Task: estimate the r2SCAN result for tetragonal magnesium boron nitride (space group P4/mmm, No. 123) (+1.2% uniaxial strain along [110]) (remark: without LO-TO splitting).
Answer: highest zone-center phonon frequency 1775 cm⁻¹

Task: estimate the PBEsol result for orthorhombic ScAlN2 (space group Pmmn, No. 59) (remark: without LO-TO splitting).
Answer: highest zone-center phonon frequency 683 cm⁻¹